Compound; Symmetry; Method; DOS near E_F (about ±0.2 eV) [states/eV per atom]
CaGePdSi₂; I4mm; optB86b-vdW; 0.308
BiO₄Sn; I-4m2; LDA; 0.282
Ga₂NiSr; Cmcm; r²SCAN; 0.554
In₃Rh₂Ti₃; P-62m; r²SCAN; 0.487